Computed values

Calculations on the H-Na pair (Hᵢ–Na_Mg) in rock salt magnesium oxide (charge -1, spin 1/2, about C3v symmetry, nucleus: Mg with 6 O at 2.05 to 2.11 Å, 3.55 Å from the atom with the most spin, mean of 3 alike) with hybrid DFT (HSE06) (remark: this charge is never the stable one) yield a ²⁵Mg quadrupolar coupling constant C_Q of -2.66 MHz, an electric field gradient asymmetry parameter of 0.13 and a Voronoi spin population of the atom of 0.002 electrons.